Calculated properties

C8H24N2O4S in P42/nmc | HSE06 | computed E_g (direct): 5.86 eV | computed fundamental gap including spin–orbit effects: 5.86 eV
TiNi4Zn3 in Pmma | r²SCAN | Ni–Zn nearest-neighbor distance: 2.48 Å | Ti–Ni nearest-neighbor distance: 2.53 Å
LiFeV(P2O7)2 in P1 | r2SCAN+U | electric field gradient V_zz at Li: 0.152 ×10²¹ V/m² | Li quadrupolar asymmetry parameter η_Q: 0.44 | Li quadrupolar coupling magnitude: 0.147 MHz | highest NQR transition frequency for Li: 0.076 MHz | electric field gradient V_zz at Fe: 2.93 ×10²¹ V/m² | Fe quadrupolar asymmetry parameter η_Q: 0.98
Rb2BaCdSb2 in Pmc21 | r2SCAN+rVV10 | electron effective mass m_e* along the a direction: 0.11 m₀ | effective mass of electrons along the crystallographic c axis: 0.18 m₀ | electron effective mass along b: 0.24 m₀
SrCo(SeO4)2 in R-3 | r2SCAN+U | elastic stiffness C15: -2.0 GPa
CoGa2Al6 in Immm | r²SCAN | elastic stiffness C11: 175 GPa | elastic stiffness C12: 67.8 GPa | elastic stiffness C13: 29.3 GPa | elastic stiffness C22: 135 GPa | elastic stiffness C23: 64.9 GPa | elastic stiffness C33: 172 GPa
CsInP in C2/m | r2SCAN+rVV10 shifted to the HSE06 gap | computed absorption onset relative to the band gap: 0.61 eV | absorption threshold for vertical transitions at α = 10 μm⁻¹: 2.20 eV | coefficient of direct absorption for 589 nm light: 6.4 per μm | ideal solar cell efficiency for a 0.5 μm thick absorber with direct absorption only: 15.9 %
AgNiCrF6 in P-31c | r2SCAN+U | electric field gradient V_zz at Ag: -2.30 ×10²¹ V/m² | Ag quadrupolar asymmetry parameter η_Q: 0.00 | electric field gradient V_zz at Ni: 0.59 ×10²¹ V/m² | Ni quadrupolar asymmetry parameter η_Q: 0.00 | Ni quadrupolar coupling magnitude: 2.31 MHz | highest NQR transition frequency for Ni: 1.16 MHz